At the r2SCAN molecular dynamics level, one impact of a neutral 35 eV Ar atom on clean Si(100) surface with the p(2×2) buckled-dimer reconstruction (perpendicular impact on a slab at 0 K, lateral offsets of 1.79 Å from an uppermost Si and 0.84 Å from Si lying 1.4 Å below the top, depth positive below the highest host atom) (remark: one trajectory, not a mean) shows a total kinetic energy of the slab atoms after 429.7 fs of 8.20 eV and a total kinetic energy of the slab atoms after 513.7 fs of 7.72 eV. According to r2SCAN molecular dynamics, one impact of a neutral 6.8 eV Xe atom on bare Pt(111) slab (impact at 30° to the surface normal on a slab at 0 K, incoming line at perpendicular distances of 1.38 and 1.12 Å from two uppermost Pt atoms, depth positive below the highest host atom and negative above) (remark: one trajectory, not a mean) has a total kinetic energy of the slab atoms after 123.2 fs of 1.92 eV, a total kinetic energy of the slab atoms after 153.2 fs of 1.47 eV, a total kinetic energy of the slab atoms after 212.2 fs of 1.13 eV, a total kinetic energy of the slab atoms after 241.1 fs of 1.22 eV, a total kinetic energy of the slab atoms after 270.2 fs of 1.26 eV and a total kinetic energy of the slab atoms after 328.8 fs of 1.77 eV. At the r2SCAN molecular dynamics level, one impact of a neutral 25 eV He atom on bare W(100) slab (perpendicular impact on a slab at 0 K, lateral offsets of 1.36 Å from an uppermost W and 1.23 Å from W lying 1.5 Å below the top, depth positive below the highest host atom) (remark: one trajectory, not a mean) shows a total kinetic energy of the slab atoms after 0.4 fs of 0.00 eV, a total kinetic energy of the slab atoms after 2.2 fs of 0.00 eV, a total kinetic energy of the slab atoms after 4.1 fs of 0.00 eV, a total kinetic energy of the slab atoms after 6 fs of 0.00 eV, a total kinetic energy of the slab atoms after 8 fs of 0.00 eV and a total kinetic energy of the slab atoms after 10 fs of 0.03 eV. At the r2SCAN molecular dynamics level, one impact of a neutral 15 eV Ar atom on clean monoclinic HfO2(-111) surface (normal incidence, impact parameters 0.80 Å to O (1.2 Å deep) and 1.59 Å to Hf (1.2 Å deep), slab at 0 K, depth measured from the topmost host atom, positive inward) (remark: the total energy wasn't well conserved; one trajectory, not a mean) shows a total kinetic energy of the slab atoms after 53.2 fs of 5.68 eV, a total kinetic energy of the slab atoms after 75.5 fs of 4.23 eV, a total kinetic energy of the slab atoms after 114.5 fs of 4.51 eV, a total kinetic energy of the slab atoms after 132.5 fs of 4.46 eV, a total kinetic energy of the slab atoms after 150.5 fs of 6.69 eV and a total kinetic energy of the slab atoms after 186 fs of 5.56 eV. At the r2SCAN molecular dynamics level, one impact of a neutral 14 eV Ar atom on (0001) graphite surface (impact at 60° to the surface normal on a slab at 0 K, incoming line at perpendicular distances of 1.80 and 0.95 Å from two uppermost C atoms, depth positive below the highest host atom and negative above) (remark: one trajectory, not a mean) shows a total kinetic energy of the slab atoms after 49.2 fs of 1.07 eV, a total kinetic energy of the slab atoms after 51.1 fs of 1.25 eV, a total kinetic energy of the slab atoms after 70.2 fs of 1.83 eV, a total kinetic energy of the slab atoms after 89.4 fs of 2.07 eV, a total kinetic energy of the slab atoms after 108.4 fs of 1.68 eV and a total kinetic energy of the slab atoms after 127.5 fs of 1.79 eV.